VASP (PBEsol) run on InAs incorporating 47% GaAs and 10^16.1 magnesium atoms per cm³, grown at 500 °C with anion share 0.2 under a hydrogen pressure of 10^−1 bar and subsequently heat-treated at 400 °C finished: log10 of the free hole concentration p in cm⁻³ = 18.05, acceptor depth = 0.0173 eV, supersaturation (μ − μ_sat) = -0.491 eV
r²SCAN run on ilmenite-type ZnTiO3 (space group No. 148) finished: volume per atom = 10.3 Å³/atom